Simulation summary

crystal	symmetry	system	method	remark	result
the gas-phase dissociative ionization e⁻ + EtCHO → CH2CH2CHO + H⁺ + 2 e⁻	-	parent molecule: propanal	CCSD(T)//ωB97X-D3(BJ)	-	thermochemical reaction threshold ΔE(0 K) 17.92 eV
Ir	Fm-3m, cubic	under equibiaxial tensile strain in the (100) plane, relaxed along the normal	r²SCAN	past the first instability in r2SCAN	mean in-plane true stress σ_∥ (biaxial ε = 8%) 35.4 GPa; mean in-plane true stress σ_∥ (biaxial ε = 10%) 38.8 GPa; mean in-plane true stress σ_∥ (biaxial ε = 11.2%) 39.5 GPa; mean in-plane true stress σ_∥ (biaxial ε = 12%) 39.2 GPa; mean in-plane true stress σ_∥ (biaxial ε = 12.5%) 38.3 GPa; mean in-plane true stress σ_∥ (biaxial ε = 13%) 37.1 GPa
β-Si₃N₄	-	Ag replacing Si, net magnetization 3 μB (q = 0), 2 μB (q = -1)	HISS	from an extrapolated curve; such barriers missed their lab check, and real ones can be far lower	classical hole-capture energy barrier from the crossing of the configuration-coordinate curves, initial charge -1 0.14 eV
otherwise hydrogen-terminated Ge(110) surface	-	band of the Si-H stretch of SiH2 bonded to C and Ge (2 modes per cell) at the reacting site after the step SiH3CH3(g) → SiH2CH3* + H* (at two bonded surface atoms (bare Ge and bare Ge)), lateral cell size 1.4 nm²	rev-vdW-DF2	the product may have lower forms	mean internuclear distance r of the bonds taking part in the stretch 1.497 Å
perovskite SrTiO3 with 3 Ba for Sr in 4 formula units	-	lowest arrangement found, (001) film at +3% biaxial strain, space group Pmm2, pseudocubic axes a ≤ b, single domain at 0 K and fixed strain	GGA-PBEsol	the same calculation in r2SCAN+rVV10 missed its lab check; for one orientation of the dopants; the cell is polar, so this may be a frozen ferroelectric's response; omits the quantum motion that keeps real SrTiO3 non-polar	smallest principal static dielectric constant ε_s,min 21.9; intermediate principal static dielectric constant 43.6; static dielectric constant ε_s (largest principal component) 72.7
clean RuAl(110) slab	-	surface Ru atom (bonded to H, 6 Al and 4 Ru; 0.1 Å above the adsorbate-free surface's top heavy atom; one of 2 alike) beside reacted SiH3(NiPr2) (split into C6H15NSi (on Al and Ru) and 2 × H (on Ru)), coverage = 1.00/nm2	RPBE ΔSCF on r²SCAN+rVV10 geometries	its lab check passed, but had no case like this; other products may be lower	ΔE_B(Ru 3d5/2) relative to the substrate line -0.01 eV
CHCHO(a) → C₂H₂(a) + O(a) on the Ru(10-11) facet	-	-	optB88-vdW//rev-vdW-DF2	the same calculation in rev-vdW-DF2 missed its lab check	transition-state energy relative to the adsorbed reactant 0.59 eV
m-HfO₂	-	Ir in an interstitial position, net magnetization 1 μB (q = 0), 0 μB (q = -1), metastable geometry for q = -1	DD-r²SCAN + one-dimensional multiphonon theory with HSE06 coupling	one charge is never the lowest (negative U); from an extrapolated curve; near or past the s-wave limit, so it only shows fast capture; such values missed their lab check badly, and real capture can be far faster	σ_n (direct multiphonon, 300 K, q = 0) 1.3e-14 cm²